DFT-r2SCAN run on Bi2O3 (R-3c) finished: D_calc = 9.58 g/cc, decomposition energy ΔEd (compound minus competing phases) = 44 meV/atom, cohesive energy = 3.86 eV/atom [experiment: Bi2O3 (P21/c): cohesive energy 1735.6 kJ/mol, or 3.5977 eV per atom (298.15 K, enthalpy of atomisation at 298 K); Bi2O3 (monoclinic, P21/c): density 9.04 g/cm³]
r2SCAN+rVV10 run on MgFe2Se4 (P222) finished: total magnetic moment per atom = 0.0 Bohr magnetons per atom
DFT-r2SCAN run on Fe9Si (P4/mmm), (101) slab finished: workfunction = 3.9 eV
r2SCAN+DMFT at 600 K with a fixed double counting run on TiWFe3Be (P6_3mc), double counting: fixed, bands: r2scan, kelvin: 600 finished: relative DMFT spectral weight of the magnetic ions at the poorer gap edge (taken as 0 for no gap or a gap set by a wide band) = 0.00 %
DFT-r2SCAN run on Hf2TaFe8Al (P-4m2), (112) surface finished: workfunction = 4.0 eV
DFT-r2SCAN run on Ba2Si(BF4)2F6 (R3), (11-20) surface finished: specific surface energy = 0.3 J/m^2
r2SCAN+U+rVV10 run on CoSnF4 (I4/mcm) finished: maximum magnetic moment on an individual atom = 2.61 Bohr magnetons, μ_0M_s = 0.00 T, FM stabilisation energy against the most favourable competing order = -2 meV per magnetic atom
DFT-r2SCAN run on Li2Mn3Si3O10 (C2/c), (10-1) slab finished: ionization potential = 4.3 eV
DFT-r2SCAN run on AlMo3O6 (R-3) finished: volume = 12 Å³/atom
r2SCAN+rVV10 run on LaInSe3 (P2_1/m) finished: theoretical minimum direct energy gap = 0.85 eV
DFT-r2SCAN run on AlOF (Pmn2_1) finished: volume = 9 Å³/atom
DFT-r2SCAN run on NaCu2Mg2CrV4O16 (C2/m) finished: D_calc = 4.09 g/cc, decomposition energy ΔEd (compound minus competing phases) = 71 meV/atom, cohesive energy = 5.36 eV/atom